First-principles data

Q: What does r2SCAN+U give for V2CrRbO7 (P2/c) (temp. 300 K)?
A: The lattice thermal conductivity along the a axis within a single 100 nm grain is 1.1 W m⁻¹ K⁻¹, the lattice thermal conductivity κL of an individual 100 nm crystallite along the b axis is 3.5 W m⁻¹ K⁻¹ and the lattice thermal conductivity κL of an individual 100 nm crystallite along the c axis is 4.5 W m⁻¹ K⁻¹.

Task: estimate the DFT-r2SCAN result for CaB2S4 (Cccm) (temp. 300 K).
Answer: lattice thermal conductivity along the a axis within a single 100 nm grain 14 W m⁻¹ K⁻¹, lattice thermal conductivity κL of an individual 100 nm crystallite along the b axis 3.2 W m⁻¹ K⁻¹ and lattice thermal conductivity κL of an individual 100 nm crystallite along the c axis 2.8 W m⁻¹ K⁻¹

Task: estimate the DFT-r2SCAN result for RhAlF6 (R-3) (temp. 600 K).
Answer: lattice thermal conductivity along the a axis within a single 100 nm grain 6.1 W m⁻¹ K⁻¹, lattice thermal conductivity κL of an individual 100 nm crystallite along the b axis 6.1 W m⁻¹ K⁻¹ and lattice thermal conductivity κL of an individual 100 nm crystallite along the c axis 8.6 W m⁻¹ K⁻¹

Q: What does r2SCAN+rVV10 give for As2P (C2/m) (at 300 K)?
A: The lattice thermal conductivity along the a axis within a single 100 nm grain is 1.8 W m⁻¹ K⁻¹, the lattice thermal conductivity κL of an individual 100 nm crystallite along the b axis is 16 W m⁻¹ K⁻¹ and the lattice thermal conductivity κL of an individual 100 nm crystallite along the c axis is 2.1 W m⁻¹ K⁻¹.